Calculated properties

r²SCAN+rVV10 predicts that the reaction Zn-O + H2O → Zn-OH + H-O of one molecule with one Zn-O bond in a-InGaZnO$_{4}$ (at one 1.97 Å bond picked for a low transition state, with the attacked Zn bonded to 4 O, and the leaving O to 2 Zn and 2 In at angles of 84°, 113° and 166° to the bond) (remark: this method missed its lab check on reaction energies; a learned potential made the glass; other bonds change too; the search is unsure in glasses with a metal; the attacked bond doesn't fully break) has a free energy of reaction (each gas at 1 bar, 25 °C) of 0.09 eV, a free energy of reaction (each gas at 1 bar, 400 °C) of 0.72 eV and a free energy of reaction (each gas at 1 bar, 900 °C) of 1.53 eV.

PBEsol ΔSCF on r²SCAN+rVV10 geometries predicts that a C atom (bonded to 2 H, O and C) of intact adsorbed SiMe3(OEt) on amorphous HfO$_{2}$ with 6.7 OH groups/nm² (coverage 0.84 per nm²) (remark: not checked against measurements; one small patch, and a learned potential made the glass) has a core-level C 1s binding-energy shift (relative to C bonded to 2 H, O and C in gaseous SiMe3(OEt)) of -1.02 eV.

optB88-vdW//r²SCAN+rVV10 predicts that the reaction butanal → C4H8O(CH3)* (in which the surface's Si-C bond parts, with what it took from the surface in brackets) on methylated a-SiO$_{2}$ representing SiOCH, with surface densities of 2.8 nm⁻² for Si-CH$_{3}$ and 1.4 nm⁻² for OH (1.45 nm² cell) (remark: not checked against measurements; one patch of a glass that a learned potential made; the slab may have a lower form) has a reaction energy (from the separated reactants to the adsorbed products) of -1.63 eV.

r²SCAN+rVV10//rev-vdW-DF2 predicts that the reaction CCHCCH2O* → CCHCCHO* + H* on Ru(10-11) (remark: not checked against measurements) has a reaction energy (each species adsorbed separately) of -0.41 eV.

r²SCAN+rVV10 predicts that the reaction O-H* + Hf(NMe2)4 → O-Hf(NMe2)3* + HNMe2 (Hf(NMe2)4 = tetrakis(dimethylamido)hafnium) at a full inhibitor layer of acetylacetone (enol) (bound by Hacac + OH* → C5H7O2* + H2O; 3.6 per nm²) on amorphous Al$_{2}$O$_{3}$ with 7.2 OH/nm² (1.11 nm² cell) (remark: not checked against measurements; from a constrained structure, not a true saddle; one patch of a glass that a learned potential made; the slab has a lower form) has a transition-state energy (relative to the separated reactants) of 0.95 eV and an activation barrier (from the adsorbed state) of 1.68 eV.